{"compound": "GaN(0001) with an overlayer of HfO2", "system": "Ga atom (bonded to 3 N at 1.99 to 2.00 Å; 0.0 Å from the defect's centre; 0.7 Å into the GaN from the interface at the Ga face (0001) of GaN) at a Ga dangling bond (backed by three N) (charge 0; spin moment 1 μB; 0.7 Å into the GaN from the interface at the Ga face (0001) of GaN) in a stack", "method": "PBEsol ΔSCF on HSE06 geometries", "remark": "atoms' shifts narrowly missed their lab check; one small model of the interface; the mean of any spin-split line", "core-level Ga 2p binding-energy shift (relative to the same atom without the defect) [eV]": -0.01}
{"compound": "amorphous gallium zinc oxide with an atomic Ga:Zn ratio of 5:1", "system": "Ga atom (with a share of the trapped electrons; neighbours O at 1.87, 1.89 and 1.91 Å; nearest metal Ga at 2.42 Å; 1.61 Å from the defect) at an O vacancy holding one H (charge -1; as H on metal; the missing O was bonded to 2 Ga and 1 Zn; nearest metals Ga at 1.6 Å, Ga at 1.6 Å, Zn at 2.3 Å, Ga at 2.9 Å and Ga at 3.1 Å)", "method": "HSE06 ΔSCF on r2SCAN geometries", "remark": "not checked against measurements; a learned potential made the glass; metals trap two of the electrons; without the cell's charged background, about 0.2 eV higher per unit of positive charge", "core-level Ga 2p binding-energy shift (relative to its element's mean in the defect-free film) [eV]": -0.65}
{"compound": "amorphous In-Ga-Zn-O (In:Ga:Zn = 1:4:1)", "system": "Ga atom (neighbours O at 1.90, 1.90, 1.90 and 2.14 Å; H at 1.68 Å; nearest metal Zn at 2.85 Å; 1.68 Å from the defect) at interstitial H (charge -1; as H on metal; nearest metals Ga at 1.7 Å, Zn at 1.9 Å, Zn at 2.6 Å, Ga at 3.1 Å and Ga at 3.3 Å)", "method": "HSE06 ΔSCF on r2SCAN geometries", "remark": "not checked against measurements; a learned potential made the glass; usually not the lowest form at this charge; without the cell's charged background, about 0.2 eV higher per unit of positive charge", "core-level Ga 2p binding-energy shift (relative to its element's mean in the defect-free film) [eV]": -0.05}
{"compound": "Ga2O3 (amorphous)", "system": "Ga atom (with a share of the trapped electrons; neighbours O at 1.94, 1.94, 1.96 and 2.10 Å; nearest metal Ga at 2.40 Å; 1.88 Å from the defect) at an O vacancy holding one H (charge -1; as H on metal; the missing O was bonded to 3 Ga; nearest metals Ga at 1.6 Å, Ga at 1.9 Å, Ga at 2.1 Å, Ga at 3.2 Å and Ga at 3.4 Å)", "method": "r2SCAN ΔSCF", "remark": "not checked against measurements; a learned potential made the glass; metals trap two of the electrons; without the cell's charged background, about 0.2 eV higher per unit of positive charge", "core-level Ga 2p binding-energy shift (relative to its element's mean in the defect-free film) [eV]": -0.24}
{"compound": "GaN(0001) with an overlayer of Al2O3", "system": "Ga atom (bonded to 3 N at 1.91 to 1.93 Å and 1 F at 1.91 Å; bonded to the added F; 1.1 Å into the GaN from the interface at the Ga face (0001) of GaN) at an O vacancy with added 2 F (charge 0; 0.7 Å into the amorphous Al2O3 from the interface at the Ga face (0001) of GaN) in a stack", "method": "PBEsol ΔSCF on HSE06 geometries", "remark": "atoms' shifts narrowly missed their lab check; one small model of the interface; the glass has partly ordered", "core-level Ga 2p binding-energy shift (relative to the mean line inside the GaN without the defect) [eV]": 0.48, "initial-state part of the Ga 2p shift (relative to the mean line inside the GaN without the defect) [eV]": 0.15, "final-state (screening) part of the Ga 2p shift (relative to the mean line inside the GaN without the defect) [eV]": 0.33}
{"compound": "amorphous In-Ga-Zn-O (In:Ga:Zn = 4:1:1)", "system": "Ga atom (neighbours O at 1.84, 1.90, 2.01, 2.03 and 2.03 Å; nearest metal Zn at 2.81 Å), melt-quench model no. 6, without defects", "method": "LAK ΔSCF on r2SCAN geometries", "remark": "not checked against measurements; a learned potential made the glass", "core-level Ga 2p binding-energy shift (relative to its element's mean in the defect-free film) [eV]": 0.10}
{"compound": "amorphous In-Ga-Zn-O (In:Ga:Zn = 2:3:1)", "system": "Ga atom (with a share of the trapped electrons; neighbours O at 1.88, 1.90 and 1.95 Å; nearest metal In at 2.63 Å; 1.7 Å from the defect) at an O vacancy (charge 0; the missing O was bonded to 1 In, 2 Ga and 1 Zn; nearest metals In at 1.6 Å, Ga at 1.7 Å, Ga at 2.3 Å, Zn at 2.8 Å and Ga at 3.4 Å)", "method": "r2SCAN ΔSCF", "remark": "not checked against measurements; a learned potential made the glass", "core-level Ga 2p binding-energy shift (relative to its element's mean in the defect-free film) [eV]": -0.64}
{"compound": "amorphous In-Ga oxide (In:Ga = 1:5)", "system": "Ga atom (neighbours O at 1.93, 1.93, 1.95, 1.97 and 2.25 Å; H at 1.89 Å; nearest metal Ga at 2.97 Å; 1.89 Å from the defect) at interstitial H (charge -1; as H on metal; nearest metals Ga at 1.9 Å, In at 1.9 Å, Ga at 3.0 Å, Ga at 3.2 Å and Ga at 3.5 Å)", "method": "HSE06 ΔSCF on r2SCAN geometries", "remark": "not checked against measurements; a learned potential made the glass; usually not the lowest form at this charge; without the cell's charged background, about 0.2 eV higher per unit of positive charge", "core-level Ga 2p binding-energy shift (relative to its element's mean in the defect-free film) [eV]": 0.05}